DFT results

Calculations on hexagonal Pd2As with AM05 yield a density of states N(E) averaged over approximately E_F ± 0.4 eV of 0.511 states/eV per atom.
Calculations on a Ga-on-Si substitution (next to 3 Si and 1 Sn) in ordered Si0.5Sn0.5 (R3m, no. 160) (Ga doping level: 6.25%) with PBE yield a density of states N(E) averaged over approximately E_F ± 0.4 eV of 0.098 states/eV per atom.
With PBE, we obtain for trigonal PtBi2 (P31m, no. 157) a density of states N(E) averaged over approximately E_F ± 0.4 eV of 0.428 states/eV per atom.
With optB88-vdW, we obtain for a B-on-C substitution in TiC (P63/mmc, no. 194) (1 of 16 replaced) a density of states N(E) averaged over approximately E_F ± 0.4 eV of 0.165 states/eV per atom.
With r²SCAN, we obtain for a neutral interstitial O atom in AlB2-type TaB2 (24 atoms/cell) a density of states N(E) averaged over approximately E_F ± 0.4 eV of 0.265 states/eV per atom.
Calculations on WSiGe (Pmmn) with PBEsol yield a density of states N(E) averaged over approximately E_F ± 0.4 eV of 0.219 states/eV per atom.
With optB88-vdW, we obtain for a Pb-on-Sb substitution in Ge2SbGaTe5 (P3m1, no. 156) (1 of 4 replaced) a density of states N(E) averaged over approximately E_F ± 0.4 eV of 0.331 states/eV per atom.
With r²SCAN+D3(BJ), we obtain for romarchite (SnO) a density of states N(E) averaged over approximately E_F ± 0.4 eV of 0.030 states/eV per atom.
With PBEsol, we obtain for Al2Ni (P-3m1, no. 164) a density of states N(E) averaged over approximately E_F ± 0.4 eV of 0.436 states/eV per atom.
Calculations on the (010) surface of MnP-type PdGe (Pnma) (7.2 Å film) with PBE yield a density of states N(E) averaged over approximately E_F ± 0.4 eV of 0.433 states/eV per atom.
With MS2, we obtain for a Zr-on-Hf substitution (4-fold site) in Hf3Ge2 (P4/mbm, no. 127) (Zr doping level: 16.7%) a density of states N(E) averaged over approximately E_F ± 0.4 eV of 0.638 states/eV per atom.
With RPBE, we obtain for fluorite-type CoSi2 (Fm-3m, no. 225) a density of states N(E) averaged over approximately E_F ± 0.4 eV of 0.350 states/eV per atom.
Calculations on a Se-on-S substitution (next to 2 Mo and 1 Ti) in TiMo2ReS8 (Pmm2, no. 25) (1 of 16 replaced) with PBE yield a density of states N(E) averaged over approximately E_F ± 0.4 eV of 0.445 states/eV per atom.
With PBEsol, we obtain for a two-dimensional (2D) nanosheet of YCI a density of states N(E) averaged over approximately E_F ± 0.4 eV of 0.245 states/eV per atom.
With PBE, we obtain for W (Im-3m, no. 229) a density of states N(E) averaged over approximately E_F ± 0.4 eV of 0.453 states/eV per atom.
Calculations on a S-on-C substitution in Nb4WCN4 (P3m1, no. 156) (1 of 4 replaced) with optB88-vdW yield a density of states N(E) averaged over approximately E_F ± 0.4 eV of 0.193 states/eV per atom.
With r²SCAN+rVV10, we obtain for a Pb-on-In substitution (next to 6 Te) in In4Te3 (R-3m, no. 166) (1 of 16 replaced) a density of states N(E) averaged over approximately E_F ± 0.4 eV of 0.383 states/eV per atom.
With PBE, we obtain for a Co-on-Ni substitution in MoNiSi (F-43m, no. 216) (Co doping level: 25%) a density of states N(E) averaged over approximately E_F ± 0.4 eV of 1.062 states/eV per atom, a spin polarisation near the Fermi level of 27.17 %, a total magnetization of the cell of 5.38 Bohr magnetons and a largest atomic spin magnetic moment of 0.882 Bohr magnetons.
With PBE, we obtain for a P-on-As substitution in Pt5CdAs (P4/mmm, no. 123) (1 of 4 replaced) (remark: doubtful) a density of states N(E) averaged over approximately E_F ± 0.4 eV of 0.429 states/eV per atom.
Calculations on MoSeTe (Pm, no. 6) with r²SCAN+D3(BJ) yield a density of states N(E) averaged over approximately E_F ± 0.4 eV of 0.292 states/eV per atom.
With SCAN, we obtain for CoCuSi4 (R-3m, no. 166) (+4.5% biaxial strain in the (0001) plane ({111} of the parent cubic lattice)) a density of states N(E) averaged over approximately E_F ± 0.4 eV of 0.308 states/eV per atom.
Calculations on Cd substituting for Mg in CaMg4Y (F-43m) (1 in 16) with PBEsol yield a density of states N(E) averaged over approximately E_F ± 0.4 eV of 0.791 states/eV per atom.
Calculations on SnGe2 (P-3m1, no. 164) with LDA (remark: doubtful) yield a density of states N(E) averaged over approximately E_F ± 0.4 eV of 0.148 states/eV per atom.
With GFN1-xTB (tight binding), we obtain for Ta substituting for Nb in NbWS4 (R3m) (1 in 4) a density of states N(E) averaged over approximately E_F ± 0.4 eV of 0.464 states/eV per atom.
With LDA, we obtain for D023 ZrAl3 (I4/mmm) a density of states N(E) averaged over approximately E_F ± 0.4 eV of 0.265 states/eV per atom.
With PBEsol, we obtain for a two-dimensional (2D) nanosheet of ordered W0.5Mo0.5TeS a density of states N(E) averaged over approximately E_F ± 0.4 eV of 0.250 states/eV per atom.
Calculations on Ag6InSn (P4/mmm) with PBE (remark: doubtful) yield a density of states N(E) averaged over approximately E_F ± 0.4 eV of 0.285 states/eV per atom.
Calculations on Sr2Cu6P5 (Fmmm, no. 69) with PBE+D3 yield a density of states N(E) averaged over approximately E_F ± 0.4 eV of 0.210 states/eV per atom.
With PBEsol, we obtain for a N-on-C substitution in ordered Ti2Ga0.5Al0.5C (P-6m2, no. 187) (1 of 8 replaced) a density of states N(E) averaged over approximately E_F ± 0.4 eV of 0.378 states/eV per atom.
Calculations on a S-on-N substitution in Ta2NbN3 (P-6, no. 174) (1 of 18 replaced) with PBEsol yield a density of states N(E) averaged over approximately E_F ± 0.4 eV of 0.185 states/eV per atom.
With r²SCAN+rVV10, we obtain for an As-on-Te substitution (next to 3 Nb) in NbHfTe4 (P-6m2, no. 187) (As doping level: 6.25%) a density of states N(E) averaged over approximately E_F ± 0.4 eV of 0.413 states/eV per atom.
Calculations on 6R-CaSi2 with revTPSS yield a density of states N(E) averaged over approximately E_F ± 0.4 eV of 0.185 states/eV per atom.